Compound & Space group & System & Theory & Remark & Result \\
\hline
NbMoSeTe3 & P3m1 & neutral F in an interstitial position, supercell of 24 atoms & PBEsol+DMFT & - & largest lasting magnetic moment of any d shell in the paramagnetic regime 0.308 Bohr magnetons; max. instantaneous d moment 1.795 Bohr magnetons \\
hexagonal MnCoGe & - & - & PBEsol+DMFT & - & largest lasting magnetic moment of any d shell in the paramagnetic regime 3.138 Bohr magnetons; max. instantaneous d moment 3.380 Bohr magnetons \\
PtN2 & Pa-3 & Mn at the Pt position, doped with 6.25% manganese & PBEsol+DMFT & - & largest lasting magnetic moment of any d shell in the paramagnetic regime 3.249 Bohr magnetons; max. instantaneous d moment 3.446 Bohr magnetons \\
α′-CoFe & - & Sc at the Co position, doped with 6.25% scandium & PBEsol+DMFT & - & largest lasting magnetic moment of any d shell in the paramagnetic regime 2.396 Bohr magnetons; max. instantaneous d moment 2.669 Bohr magnetons \\
Ti2VO6 & C222 & Cr at the vanadium position, 1/4 substitution & PBEsol+DMFT & - & largest lasting magnetic moment of any d shell in the paramagnetic regime 1.767 Bohr magnetons; max. instantaneous d moment 2.155 Bohr magnetons \\
LiFeC2O6 & R-3 & S substituting for O, 1 in 24 & PBEsol+DMFT & not the ground state & largest lasting magnetic moment of any d shell in the paramagnetic regime 4.744 Bohr magnetons; max. instantaneous d moment 4.768 Bohr magnetons \\
K2PdH3Cl & Amm2 & - & PBEsol+DMFT & - & largest lasting magnetic moment of any d shell in the paramagnetic regime 0.016 Bohr magnetons; max. instantaneous d moment 0.695 Bohr magnetons \\
WMo2VTe8 & Pmm2 & I at the Te position (site 3 of 4), 1/16 substitution & PBEsol+DMFT & - & largest lasting magnetic moment of any d shell in the paramagnetic regime 0.656 Bohr magnetons; max. instantaneous d moment 2.063 Bohr magnetons \\
Co2Ga2Sn(0001) surface & P-3m1 & 4.9 Å thick layer & PBEsol+DMFT & - & largest lasting magnetic moment of any d shell in the paramagnetic regime 0.239 Bohr magnetons; max. instantaneous d moment 1.401 Bohr magnetons; quasi-particle mass in units of the bare band mass 1.391 \\
Ca3Ni4Si4N3 & I4/mmm & Al substituting for Si (site 1 of 2), 25% Al & PBEsol+DMFT & - & largest lasting magnetic moment of any d shell in the paramagnetic regime 0.030 Bohr magnetons; max. instantaneous d moment 0.974 Bohr magnetons \\
Sc3Ru3BP2 & P-62m & - & PBEsol+DMFT & - & largest lasting magnetic moment of any d shell in the paramagnetic regime 0.043 Bohr magnetons; max. instantaneous d moment 1.472 Bohr magnetons \\
L12 CrPt3 & Pm-3m & Mg substituting for Cr, 1 in 8 & PBEsol+DMFT & - & largest lasting magnetic moment of any d shell in the paramagnetic regime 3.629 Bohr magnetons; max. instantaneous d moment 3.847 Bohr magnetons \\